| crystal | symmetry | system | functional | remark | result |
|---|---|---|---|---|---|
| the second intermediate in the aqueous cleavage of the Si-Ge bond of SiH2-Ge on an edge of a ten-atom cage cut from silicon and capped with H, as on a (100) face, with Si elsewhere (a cluster model of SiGe) by HF | - | 3 further explicit waters, etchant at 1 mol/L, associative path; at this point: with the bond broken and a new group on the center | ωB97M-V/SMD//B3LYP-D4 | - | Si-Ge WBO (bond to leaving group) 0.07; net atomic charge of the silicon centre from intrinsic atomic orbitals 0.89 e; IAO charge on the leaving Ge -0.39 e; Wiberg bond order (WBO) of the new silicon–fluorine bond 0.55 |
| the reaction SiH2Cl2* → SiHCl2* + H* on Si-terminated CoSi2(111) precovered with 3.4 acac per nm² | - | 1.49 nm² cell, acac: acetylacetonate | r2SCAN+rVV10//rev-vdW-DF2 | the same calculation in rev-vdW-DF2 missed its lab check on clean surfaces' barriers; the layer has a lower arrangement that the search missed; the surface itself rearranges; counts from the reactant's rearranged layer; the top may be too high, as its layer is in a higher form than the reactant's | transition-state energy referenced to the vapor-phase reactant 1.84 eV |
| zinc-blende indium monophosphide | F$\bar{4}$3m | Rh$_{In}$ defect, in its lowest form at each charge | DD-r2SCAN | the spin is unsure | lowest eigenvalue of the elastic dipole tensor in charge state 0 (positive for lattice expansion) -10.4 eV; P$_2$ (q = 0), elastic dipole tensor eigenvalue with P$_1$ ≤ P$_2$ ≤ P$_3$ (positive for expansion) -5.5 eV; maximum eigenvalue of the elastic dipole tensor P$_{ij}$ for q = 0 (positive = expansive) -5.5 eV |
| intermediate of the gas-phase reaction Ru(EtCp)(dmpd) + Si(NH2)4 → Ru(EtCp)(NH2) + Si(NH2)3(CH(C(CH2)(CH3))2) | - | singlet, with both the old and the new bonds; second reactant: a molecular model of an amino group; surface modeled: silicon nitride; dmpd: 2,4-dimethylpentadienyl | ωB97X-D3(BJ) | - | relative entropy at 298 K and 1 bar (vs. separated reactants) -207.5 J/(mol K); Ru···N separation in the additional bonding contact between the reactants 2.12 Å; Mayer bond order of the extra ruthenium–nitrogen bond connecting the two reactant fragments 0.52; Hirshfeld charge of the first reactant fragment 0.06 e |
| titanium(III) nitride | Fm$\bar{3}$m | free-standing 1.06 nm thick (100) film, 5 atomic layers, with 5.6 O atoms/nm² adsorbed in an ordered layer on the top face | RPBE on rescaled r2SCAN geometries | partly reconstructed from the ideal cut | density of states at the Fermi energy per conductor atom 0.403 states/(eV atom) |
| amorphous In-Ga-Zn oxide (In:Ga:Zn = 2:1:1) | - | O atom (bonded to 3 In; 2.47 Å from the defect) at an O vacancy holding two H (charge 0; as two H on metals; the missing O was bonded to 1 In, 2 Ga and 1 Zn; nearest metals Ga at 1.7 Å, Zn at 1.8 Å, In at 2.2 Å, Ga at 3.1 Å and In at 3.7 Å) | HSE06 on r2SCAN geometries | such values missed their lab check; a learned potential made the glass | oxygen-17 quadrupolar coupling C_Q 5.81 MHz |
| rutile TiO2 | P42/mnm | Mn on Ti's site, charge 0, spin 3/2, about D2h symmetry, nucleus: Mn with 6 O at 1.90 to 1.93 Å, part of the defect and with the most spin | PBEsol on HSE06 geometries | not checked against measurements | C$_Q$(⁵⁵Mn) 11.8 MHz |
| hexagonal boron nitride | - | (C$_{N}$ + C$_{B}$) complex, at the measured lattice, charge -1, spin 1/2, about C2v symmetry, nucleus: C with 1 C at 1.40 Å and 2 N at 1.41 to 1.42 Å, part of the defect and with the most spin | PBEsol on HSE06 geometries | - | A$_{iso}$(¹³C) 29.9 MHz; b(¹³C) (where A∥ = a + 2b) 37.2 MHz; net unpaired spin inside the atomic Voronoi polyhedron 0.306 electrons |
| reaction MoOF4(g) + 5/3 CH3CH(CH3)OH(g) → Mo(s) + 3/2 CH3C(CH3)O(g) + 1/2 CO2(g) + 1/6 H2O(g) + 4 HF(g) | - | - | r2SCAN+rVV10//rev-vdW-DF2 | this method missed its lab check, putting depositions too far uphill | ΔE$_{el}$ for the reaction 3.30 eV; reaction Gibbs energy at 200 °C with all gaseous species at partial pressures of 1 bar 0.67 eV; reaction Gibbs energy at 300 °C with all gaseous species at partial pressures of 1 bar 0.17 eV; reaction Gibbs energy at 400 °C with all gaseous species at partial pressures of 1 bar -0.33 eV |
| 4H-carborundum | P6$_3$mc | (Si$_{C}$ + Mg$_{Si}$) complex, on the quasi-cubic site of C and the quasi-cubic site of Si, net spin 1 μB at charge +1 and 0 μB at charge 0, in a metastable form at charge +1 | r2SCAN | one charge is never the lowest (negative U); this method missed its lab check | charge-state transition level (1+/0) referenced to the VBM 0.22 eV; charge-state transition level (1+/0) under the CBM 2.39 eV |
| Si(100)-(2×1), with one OH and one H on each dimer, and every OH on the same side of the row | - | band of the O-H stretch of OH bonded to Hf and Si (one mode per cell) at the reacting site before the step O-H* + O-HfCl3* → (O)2HfCl2* + HCl (earlier: HfCl4 binds at O-H and loses Cl as HCl), 1.2 nm² cell | r2SCAN+rVV10 | - | harmonic normal-mode frequency 3706 cm⁻¹; Morse-corrected vibrational frequency 3512 cm⁻¹; harmonic wavenumber with deuterium substituted for hydrogen 2697 cm⁻¹ |
| rock-salt lead monoselenide | Fm$\bar{3}$m | Au$_{Pb}$ defect | r2SCAN+rVV10 | - | r$_{min}$(Au–Se), charge state q = -1 2.45 Å; off-center displacement of Au (charge state -1) 1.47 Å |
| short-circuited Mo(110)/Pca2_1-HfO$_2$(001)/Mo(110) heterostructure | - | 8 cation planes thick, bcc Mo strained to fit the film, abrupt single-domain model, polarization counted from cubic fluorite, with 1/2 O removed for each outermost cation at its top interface, polarized away from the top interface | r2SCAN+rVV10 | not checked against measurements | E$_z$ in the film (+z along the out-of-plane polarization) 4.5 MV/cm |
| α-Al2O3 | R-3c | Ca on Al's site next to Ga on Al's site, charge 0, spin 1/2, about C1 symmetry, nucleus: Al with 6 O at 1.85 to 1.97 Å, 1.87 Å from the atom with the most spin | PBEsol on HSE06 geometries | - | e²qQ/h of ²⁷Al -1.90 MHz; net unpaired spin inside the atomic Voronoi polyhedron -0.003 electrons |
| reaction Ti(CH3)2Cp2* + H* → Ti(CH3)Cp2* + CH4* on Si/Ti-terminated C54-TiSi2(131) (axes a < b < c) | - | - | harmonic transition-state theory on r2SCAN+rVV10//rev-vdW-DF2 | the same calculation in rev-vdW-DF2 missed its lab check on barriers; an adsorbate's ring lies on the surface, and has nearly left its metal; only an estimate, as no saddle converged | lg(k$_{rev}$/s⁻¹) at 300 °C, site-normalised, unit coverages -6.0 |
| reaction Al(C2H5)* → Al* + C2H5* on Al-terminated Al3Ti(110) precovered with 10.7 C per nm² | - | 1.4 nm² cell | optB88-vdW//rev-vdW-DF2 | this method puts whole depositions too far uphill; the surface itself rearranges; the layer rearranges into a lower form than its reference; the layer has a lower arrangement that the search missed; may include a further rebuilding of the surface | reaction energy with each species adsorbed separately 0.11 eV |
| GaN(10-10), with one F on each top Ga and one H on each top N | - | Cl atom (bonded to Ga of the surface; accepting an H bond from N) of reacted SiMe3Cl (split into C3H9FSi (with F from the slab, with no bond to the surface) and Cl (on Ga)), coverage 1.01 per nm² | HSE06 ΔSCF on r2SCAN+rVV10 geometries | not checked against measurements; other products may be lower | Cl 2p3/2 binding energy shift relative to Cl bonded to Si in gas-phase trimethylchlorosilane -0.24 eV |
| α-AlF3(01-12) at its fivefold site | - | ligand transfer F* + AlCl(CH3)2 → Cl* + AlF(CH3)2, which hands Cl to a top Al atom (originally bonded to 5 F; already with 2 Cl in place of as many F), 1.92 nm² cell | HSE06-D3(BJ)//r2SCAN+rVV10 | r2SCAN+rVV10 missed its lab check on barriers; a higher saddle may lie on the way; a lower path may exist; other bonds change too; the barrier may be largely the molecule's release from another site; the ligand ends on another atom | overall barrier including desorption (largest rise from any state to a later one) 2.77 eV |
| a Ga vacancy near the interface of Al2O3 on In0.5Ga0.5As(110) | - | 9.1 Å into the In0.5Ga0.5As from interface 2, the lower (110) face of In0.5Ga0.5As against Al2O3, at a site bonded to 4 As | HISS | one site in one model; the defect moves or rebonds away from this site; the same calculation in HSE06 missed its lab check | +1/-3 CTL relative to the In$_{0.5}$Ga$_{0.5}$As VBM 0.67 eV |
| the reaction Ru(CH2CHCHCH2)(PhEt)* → Ru(CH2CHCHCH)(PhEt)* + H* on Ru(0001) precovered with 7.5 CO per nm² | - | 1.59 nm² cell, PhEt: ethylbenzene | RPBE//rev-vdW-DF2 | the clean surface was searched harder than the layer | transition-state energy relative to that on the clean surface, both referenced to the gas phase 3.59 eV |
| GaAs (F-43m) with Hg on 1.56% of the Ga sites (3.4×10²⁰ cm⁻³) | - | periodic array of neutral dopants, at the undoped r2SCAN lattice, no spin-orbit coupling | r2SCAN | not checked against measurements | doping-induced valence band edge shift (aligned at the host cores) 0.104 eV; band-unfolding weight of the VBM state 85 %; Hg character of the VBM 4.2 %; shift of the conduction band minimum on doping, referenced to the host atomic cores 0.022 eV; conduction-band-edge spectral weight after doping 99 %; proportion of the CBM wavefunction residing on Hg 0.3 % |
| a-Ga-Zn-O (cation ratio Ga:Zn = 1:1) | - | Ga atom (with a share of the trapped electrons; neighbours O at 1.86, 1.87 and 1.89 Å; nearest metal Ga at 2.58 Å; 2.88 Å from the defect) at interstitial H (charge -1; as a hydroxyl; nearest metals Zn at 2.6 Å, Ga at 2.6 Å, Zn at 2.7 Å, Zn at 2.8 Å and Ga at 2.9 Å) | LAK on r2SCAN geometries | such values missed their lab check; a learned potential made the glass; metals trap two of the electrons; the sign means little, as η is near 1 | ⁷¹Ga quadrupolar coupling constant C_Q 10.5 MHz; η (EFG) 0.98 |
| reaction RhCp(CO)* → Rh(Cp)* + CO* on Rh(100) | - | - | RPBE//rev-vdW-DF2 | this method puts whole depositions too far uphill; a ligand is bound by another atom than usual; an adsorbate's ring lies on the surface, and has nearly left its metal | reaction energy with each species adsorbed separately -0.85 eV |
| substitutional N on the O site at the 180° domain wall lying in the (21$\bar{3}$0) plane of wurtzite ZnO | - | an IDB* with a kink every 2½ cells, whose step moves those kinks, charge -1, one defect per 89 Å² of wall | PBEsol on r2SCAN+rVV10 geometries | not checked against measurements; uncorrected for its images' field, which can attract the wall | barrier to the wall stepping through the defect in the more favourable direction 0.425 eV; activation energy for the domain wall to step through the defect (harder direction) 0.427 eV; ΔE$_{barrier}$ for the DW to pass the defect, overall, easier direction 0.615 eV; E$_a$ for domain-wall motion past the defect (overall, hard direction) 0.633 eV |